| Crystal | Symmetry | System | Functional | Remark | Yttrium-89 principal hyperfine coupling closest to zero [MHz] | Intermediate-magnitude principal value of the ⁸⁹Y hyperfine tensor [MHz] | ⁸⁹Y hyperfine A-tensor eigenvalue of largest magnitude [MHz] |
|---|---|---|---|---|---|---|---|
| cubic yttria | #206 | Al_Y–Ca_Y, charge 0, spin 1/2, on the Y site with 6 O at a mean 2.28 Å and the Y site with 6 O at a mean 2.28 Å, about C1 symmetry, nucleus: Y with 6 O at 2.22 to 2.40 Å, 2.22 Å from the atom with the most spin | HSE | a lower, rearranged state exists; the isotropic part lacks core polarization | 9.01 | 9.25 | 9.79 |